Computed values

* (10-14) facet of NiCl2, reaction Ni(DME)* + 2 Cl* → Ni vacancy + NiCl2(DME)(g) (DME = 1,2-dimethoxyethane) at a top Ni atom (originally bonded to 5 Cl), 1.44 nm² cell: rev-vdW-DF2//r²SCAN+rVV10 (remark: not checked against measurements) desorption energy of the etch product 2.81 eV
* clean MgO(100), reaction MgCl2(TMEDA)* + 2 H* (on O) → Mg vacancy holding 2 H + MgCl2(TMEDA)(g) (TMEDA = tetramethylethylenediamine) at a top Mg atom (originally bonded to 5 O), 1.41 nm² cell: rev-vdW-DF2//r²SCAN+rVV10 (remark: not checked against measurements; a state may be metastable) desorption energy of the etch product 1.69 eV
* α-AlF3(01-12), five-coordinated site, reaction Al(HCOO)2* + F* → Al vacancy + AlF(HCOO)2(g) at a top Al atom (originally bonded to 5 F), 1.92 nm² cell: ωB97M-V//r²SCAN+rVV10 (remark: not checked against measurements; a state may be metastable) desorption energy of the etch product 6.34 eV
* amorphous HfF4 (a-HfF4), reaction HfH* + 3 F* → Hf vacancy + HfHF3(g) at a top Hf atom (originally bonded to 6 F), 1.39 nm² cell: r²SCAN+rVV10 (remark: not checked against measurements; one site of one small amorphous model) desorption energy of the etch product 2.79 eV
* clean In2O3(111), bixbyite (D5_3) structure, reaction InCl3(CH3CN)* + 3 H* (on O) → In vacancy holding 3 H + InCl3(CH3CN)(g) at a top In atom (originally bonded to 5 O), 1.78 nm² cell: HSE06-D3(BJ)//r²SCAN+rVV10 (remark: not checked against measurements; a state may be metastable; the last uptake includes an O atom's return to its site) desorption energy of the etch product 2.97 eV
* Cl-covered monoclinic HfO2(-111), 9.2 Cl atoms/nm², reaction HfH4* → Hf vacancy + HfH4(g) at a top Hf atom (originally bonded to 4 O and 3 Cl), 1.31 nm² cell: ωB97M-V//r²SCAN+rVV10 (remark: not checked against measurements; includes the strain of a crowded layer; may include a rearrangement of the surface) desorption energy of the etch product 6.04 eV
* bare monoclinic HfO2(-111), reaction Hf(acac)4* + 4 H* (on O) → Hf vacancy holding 4 H + Hf(acac)4(g) at a top Hf atom (originally bonded to 6 O), 1.31 nm² cell: r²SCAN+rVV10 (remark: not checked against measurements; a state may be metastable; crowded by its periodic images) desorption energy of the etch product 3.64 eV
* β-ZrF4(100), reaction Zr(C2H5)3* + F* → Zr vacancy + ZrF(C2H5)3(g) at a top Zr atom (originally bonded to 6 F), 1.54 nm² cell: HSE06-D3(BJ)//r²SCAN+rVV10 (remark: not checked against measurements) desorption energy of the etch product 2.18 eV
* fluorinated wurtzite ZnO (10-10) surface with an F coverage of 11.9 nm⁻², reaction ZnI* + F* → Zn vacancy + ZnFI(g) at a top Zn atom (originally bonded to 4 F and 1 O), 1.34 nm² cell: RPBE//r²SCAN+rVV10 (remark: not checked against measurements; the surface is metastable, as it has a lower form) desorption energy of the etch product 1.04 eV
* (110) facet of MgF2, reaction Mg(HCOO)* + F* → Mg vacancy + MgF(HCOO)(g) at a top Mg atom (originally bonded to 5 F), 1.58 nm² cell: r²SCAN+rVV10 (remark: not checked against measurements) desorption energy of the etch product 6.14 eV
* fluorinated β-Ga2O3 (010) surface with an F coverage of 11.6 nm⁻², reaction Ga(Me2amd)3* → Ga vacancy + Ga(Me2amd)3(g) (Me2amd = N,N'-dimethylacetamidinate) at a top Ga atom (originally bonded to 3 F and 2 O), 1.37 nm² cell: r²SCAN+rVV10 (remark: not checked against measurements; a state is an ion pair, not a neutral adsorbed molecule; a state may be metastable; the surface is metastable, as it has a lower form) desorption energy of the etch product 5.47 eV
* β-ZrF4 (-111) surface, reaction Zr* + 4 F* → Zr vacancy + ZrF4(g) at a top Zr atom (originally bonded to 6 F), 1.80 nm² cell: rev-vdW-DF2//r²SCAN+rVV10 (remark: not checked against measurements) desorption energy of the etch product 2.02 eV
* fluorinated anatase TiO2(101) surface bearing 10.3 F per nm², reaction TiCl* + 3 F* → Ti vacancy + TiF3Cl(g) at a top Ti atom (originally bonded to 4 O and 2 F), 1.16 nm² cell: RPBE//r²SCAN+rVV10 (remark: not checked against measurements) desorption energy of the etch product 1.11 eV
* bare hexagonal La2O3(0001), reaction La(acac)3* + 3 H* (on O) → La vacancy holding 3 H + La(acac)3(g) at a top La atom (originally bonded to 6 O), 1.20 nm² cell: r²SCAN+rVV10 (remark: not checked against measurements; a state may be metastable; crowded by its periodic images) desorption energy of the etch product 4.53 eV
* GaF3(01-12) slab at its fivefold-coordinated site, reaction Ga(acac)* + 2 F* → Ga vacancy + GaF2(acac)(g) at a top Ga atom (originally bonded to 5 F), 2.01 nm² cell: r²SCAN+rVV10 (remark: not checked against measurements) desorption energy of the etch product 4.90 eV
* a-Al2O3 with 7.2 F/nm², reaction AlBr* + 2 F* → Al vacancy + AlF2Br(g) at a top Al atom (originally bonded to 2 O and 2 F), 1.11 nm² cell: rev-vdW-DF2//r²SCAN+rVV10 (remark: not checked against measurements; one patch of a glass that a learned potential made; the surface is metastable, as it has a lower form) desorption energy of the etch product 2.74 eV
* (111) facet of CaF2, reaction Ca(acac)2* → Ca vacancy + Ca(acac)2(g) at a top Ca atom (originally bonded to 7 F), 1.52 nm² cell: r²SCAN+rVV10 (remark: not checked against measurements; crowded by its periodic images) desorption energy of the etch product 4.53 eV
* (001) facet of CuCl2, reaction Cu(py)* + 2 Cl* → Cu vacancy + CuCl2(py)(g) (py = pyridine) at a top Cu atom (originally bonded to 4 Cl), 1.67 nm² cell: r²SCAN+rVV10 (remark: not checked against measurements; a lower magnetic state may exist; a state may be metastable) desorption energy of the etch product 2.39 eV
* (010) facet of YF3, reaction Y(NH3)2* + 3 F* → Y vacancy + YF3(NH3)2(g) at a top Y atom (originally bonded to 8 F), 1.66 nm² cell: ωB97M-V//r²SCAN+rVV10 (remark: not checked against measurements; a state may be metastable) desorption energy of the etch product 4.70 eV
* (100) facet of LiF, reaction Li(CO)* + F* → Li vacancy + LiF(CO)(g) at a top Li atom (originally bonded to 5 F), 1.18 nm² cell: rev-vdW-DF2//r²SCAN+rVV10 (remark: not checked against measurements) desorption energy of the etch product 3.54 eV
* (10-10) facet of LaCl3, reaction La(CH3)3* → La vacancy + La(CH3)3(g) at a top La atom (originally bonded to 8 Cl), 1.96 nm² cell: RPBE//r²SCAN+rVV10 (remark: not checked against measurements) desorption energy of the etch product 1.15 eV
* amorphous HfOF2 (a-HfOF2), reaction HfCl* + 3 F* → Hf vacancy + HfF3Cl(g) at a top Hf atom (originally bonded to 6 F), 1.39 nm² cell: HSE06-D3(BJ)//r²SCAN+rVV10 (remark: not checked against measurements; one site of one small amorphous model) desorption energy of the etch product 2.50 eV
* amorphous AlOF (a-AlOF), reaction Al(NMe2)3* → Al vacancy + Al(NMe2)3(g) at a top Al atom (originally bonded to 4 F and 2 O), in a rebuilt form of the surface, 1.39 nm² cell: ωB97M-V//r²SCAN+rVV10 (remark: not checked against measurements; a state may be metastable; one site of one small amorphous model) desorption energy of the etch product 4.04 eV
* MgCl2(10-14), reaction MgH2* → Mg vacancy + MgH2(g) at a top Mg atom (originally bonded to 5 Cl), 1.56 nm² cell: RPBE//r²SCAN+rVV10 (remark: not checked against measurements) desorption energy of the etch product 2.00 eV